Co2PtPd in P4/nmm by PBEsol -> DOS within ~0.2 eV of E$_F$ 0.963 states/eV per atom, spin polarization P close to the Fermi level -60.63 %, shear modulus (VRH average) 112.3 GPa, Young's modulus E in the Hill approximation 290.6 GPa, single-crystal elastic constant C11 432.8 GPa, single-crystal elastic constant C12 100.1 GPa
(110)-oriented Rh$_3$MnHf$_4$ surface in P4/mmm, 9.1 Å thick layer by HISS -> DOS within ~0.2 eV of E$_F$ 0.312 states/eV per atom
PtNb2Te6 in C2/m, sheet, 2 layers by rVV10 -> DOS within ~0.2 eV of E$_F$ 0.277 states/eV per atom
Fe5Rh in C2/m, (100) surface, 8.6 Å film by r²SCAN+rVV10 -> DOS within ~0.2 eV of E$_F$ 0.585 states/eV per atom, spin polarization P close to the Fermi level -56.78 %, maximum site-projected spin moment 3.283 μ_B
(010)-oriented Ga$_2$Ca$_3$Ge$_4$ surface in C2/m, 8.2 Å thick layer by PBEsol (remark: doubtful: the cells may differ in a second way, such as a distortion that only some of them made, so their differences needn't come from the stated change) -> DOS within ~0.2 eV of E$_F$ 0.339 states/eV per atom
(101)-oriented InCu$_2$Sc$_2$ surface in P4/mbm, 12.3 Å thick layer by BEEF-vdW -> DOS within ~0.2 eV of E$_F$ 0.856 states/eV per atom
(100)-oriented RhIrW$_2$ surface in I4/mmm, 3.9 Å thick layer by HSEsol -> DOS within ~0.2 eV of E$_F$ 0.573 states/eV per atom
(101)-oriented Bi$_3$Pd$_4$ surface in I4/mmm, 7.0 Å thick layer by HSE06 -> DOS within ~0.2 eV of E$_F$ 0.379 states/eV per atom
ZrYPSe in R3m by r2SCAN -> DOS within ~0.2 eV of E$_F$ 0.281 states/eV per atom, mean Fermi speed 3.452 10⁵ m/s
(100)-oriented Pt$_3$Ir surface in P4/nmm, 5.5 Å thick layer by HSEsol (remark: doubtful) -> DOS within ~0.2 eV of E$_F$ 0.946 states/eV per atom
Ba2PtSi in Amm2, (010) surface, 7.5 Å film by HSE06 -> DOS within ~0.2 eV of E$_F$ 0.742 states/eV per atom
(101)-oriented InRu$_4$Sc$_5$ surface in P4/mmm, 12.6 Å thick layer by HISS -> DOS within ~0.2 eV of E$_F$ 0.456 states/eV per atom
RhSn2 in I4/mcm by r2SCAN -> DOS within ~0.2 eV of E$_F$ 0.379 states/eV per atom
GaNi$_2$Sc$_3$ in P4/mmm by LDA -> DOS within ~0.2 eV of E$_F$ 0.675 states/eV per atom
(001)-oriented ordered Ta$_{0.2}$Nb$_{0.8}$ surface in I4/m, 4.9 Å thick layer by r²SCAN+D3(BJ)-ATM -> DOS within ~0.2 eV of E$_F$ 0.838 states/eV per atom
Sc4Ru3Fe in I4/mmm by r²SCAN+rVV10 -> DOS within ~0.2 eV of E$_F$ 0.591 states/eV per atom, spin polarization P close to the Fermi level -12.33 %, maximum site-projected spin moment 2.804 μ_B
(11-20)-oriented HfSc$_3$C$_2$Sb$_2$ surface in P3m1, 5.1 Å thick layer by r2SCAN -> DOS within ~0.2 eV of E$_F$ 0.429 states/eV per atom
(100)-oriented Zn$_4$Th surface in I4/mmm, 8.4 Å thick layer by HSEsol -> DOS within ~0.2 eV of E$_F$ 0.659 states/eV per atom
(001)-oriented W$_3$Ta$_2$Si$_{10}$ surface in C2/m, 10.2 Å thick layer by WC -> DOS within ~0.2 eV of E$_F$ 0.394 states/eV per atom
In3Ga2Te5 in I4/mmm, (110) surface, 9.1 Å film by HSE06 (remark: doubtful) -> DOS within ~0.2 eV of E$_F$ 0.346 states/eV per atom
CaYAgAl in F-43m by r2SCAN -> DOS within ~0.2 eV of E$_F$ 0.513 states/eV per atom, mean Fermi speed 5.724 10⁵ m/s
(110)-oriented α-ZrSi surface, 6.6 Å thick layer by HSE06 -> DOS within ~0.2 eV of E$_F$ 0.284 states/eV per atom
Si$_4$C in I4$_1$/amd by HSE12s -> DOS within ~0.2 eV of E$_F$ 0.042 states/eV per atom
HfZr2Ag in P4/mmm, (110) surface, 6.7 Å film by LDA -> DOS within ~0.2 eV of E$_F$ 1.604 states/eV per atom